Q: What does DD-PBE0 give for N_O in amorphous In-Ga oxide (In:Ga = 3:1) (Fermi level at the conduction band edge, reference states ½N₂ and ½O₂, oxygen site with original nearest neighbors Ga (1.97 Å) and In (2.12, 2.19, 2.32 Å)) (remark: a learned potential made the glass; not checked against measurements, and a related check on crystals missed; a single hole may be bound too weakly; one site in one model)?
A: The E_form, charge state 0 is 4.93 eV.

Q: What does rev-vdW-DF2 give for the CCHCHCHCCHO/Ir(211) adsorption system (remark: this method missed its lab check)?
A: The formation energy taking CH₄(g), H₂O(g) and H₂(g) as reference states is 5.57 eV.

Task: estimate the optB88-vdW//rev-vdW-DF2 result for AlH(N(CH3)2) adsorbed on Al/Ir-terminated IrAl(110) (remark: the same calculation in rev-vdW-DF2 missed its lab check; a bond is so stretched that an adsorbate may be little more than its pieces).
Answer: formation energy (reference phases: Al(s), CH₄(g), NH₃(g), H₂(g)) -0.96 eV

Task: estimate the RPBE//rev-vdW-DF2 result for the CHC/Rh(211) adsorption system (remark: the same calculation in rev-vdW-DF2 missed its lab check).
Answer: formation energy referenced to gas-phase CH₄ and H₂ 2.28 eV

Task: estimate the rev-vdW-DF2 result for the CH₃CH(CH₃)O/Ni(111) adsorption system (remark: this method missed its lab check).
Answer: formation energy taking CH₄(g), H₂O(g) and H₂(g) as reference states 1.27 eV

Task: estimate the HISS result for a substitutional fluorine impurity (F_O) in amorphous In-Ga-Zn-O of composition In:Ga:Zn = 2:3:1 (O site, originally CN = 3 with r(O–Ga) = 1.85, 2.02 Å and r(O–In) = 2.09 Å, E_C − E_F = 0, w.r.t. ½F₂ and ½O₂) (remark: a learned potential made the glass; not checked against measurements; one site in one model).
Answer: E_form, charge state +1 -1.30 eV and E_form, charge state -1 0.88 eV

Q: What does rev-vdW-DF2 give for the SiH₂Cl/Mo(110) adsorption system (remark: this method missed its lab check; some starts fell apart, so it may be short-lived)?
A: The formation energy taking SiH₄(g), HCl(g) and H₂(g) as reference states is -2.97 eV.

Task: estimate the rev-vdW-DF2 result for adsorbed CH₃C(CH)OH on the Ru/Si-terminated (110) surface of CsCl-type RuSi (remark: this method missed its lab check).
Answer: formation energy taking CH₄(g), H₂O(g) and H₂(g) as reference states 3.01 eV

Task: estimate the rev-vdW-DF2 result for cyclo[C(C(CH)(CH3))CHCHC(CH2)CHCH] adsorbed on Ru(10-11) (remark: this method missed its lab check).
Answer: formation energy referenced to gas-phase CH₄ and H₂ 6.35 eV

Task: estimate the r2SCAN result for O_i in a-In-Ga-Zn-O (In:Ga:Zn = 2:1:1) (at a site where it rests at charge 0 as a peroxide ion, with O bonded to In at 2.25 Å, In at 2.38 Å, In at 2.43 Å, and O bonded to In at 2.27 Å, Ga at 2.34 Å, In at 2.47 Å, Fermi level at the conduction band minimum, against ½O2) (remark: a learned potential made the glass; not checked against measurements, and a related check on crystals missed; a single hole may be bound too weakly; one site in one model; includes a lasting rearrangement of the glass).
Answer: E_form, charge state -1 0.02 eV

Q: What does optB88-vdW//rev-vdW-DF2 give for cyclo[CCCHCHCH] adsorbed on Ni/Si-terminated NiSi(111) precovered with 13.0 Si per nm² (1.16 nm² cell) (remark: the same calculation in rev-vdW-DF2 missed its lab check on clean surfaces)?
A: The formation energy referenced to gas-phase CH₄ and H₂ is 5.37 eV.

Task: estimate the r2SCAN result for interstitial O in amorphous InGaZnO4 (cooled at 270 K/ps) (at a site where it rests at charge 0 as a peroxide ion, with O bonded to Zn at 1.91 Å, Zn at 1.98 Å, and O bonded to Ga at 1.91 Å, Zn at 2.16 Å, Fermi level at the conduction band minimum, against ½O2) (remark: a learned potential made the glass; not checked against measurements, and a related check on crystals missed; one site in one model).
Answer: E_form, charge state 0 0.49 eV and E_form, charge state -2 -1.36 eV